{"compound": "CuNbZrLi", "space_group": "Pmm2", "system": "neutral Nb-on-Li antisite (next to 2 Cu, 2 Li, 6 Nb and 1 Zr), supercell of 32 atoms", "method": "DFT (PBE)", "DOS within ~0.4 eV of E_F [states/eV per atom]": 0.858}
{"compound": "AlCuNi", "space_group": "Imm2", "method": "DFT (r2SCAN)", "DOS within ~0.4 eV of E_F [states/eV per atom]": 0.400}
{"compound": "Fe2AlB2", "space_group": "Cmmm", "system": "C substituting for B, 25% C", "method": "DFT (PBE)", "remark": "doubtful: the average over energy may be far from the value at the Fermi level itself, and can even change the other way", "DOS within ~0.4 eV of E_F [states/eV per atom]": 0.433}
{"compound": "CdSnSb2", "space_group": "R3m", "system": "Se substituting for Sb (next to 1 Cd and 3 Sn), 1 in 14", "method": "DFT (PBEsol)", "DOS within ~0.4 eV of E_F [states/eV per atom]": 0.286}